Calculated properties

## La2RuGa2 (space group #12)
r2SCAN results
elastic constant (C11): 97.3 GPa
elastic constant (C12): 54.6 GPa
elastic constant (C13): 40.6 GPa
elastic constant (C22): 113 GPa
elastic constant (C23): 43.3 GPa
elastic constant (C33): 119 GPa

## kappa-Hf9Mo4B
r2SCAN results
absorption of a small sphere in water (400 to 700 nm): 11 μm²/μm³
absorption of a small sphere in water (700 to 1350 nm): 3.9 μm²/μm³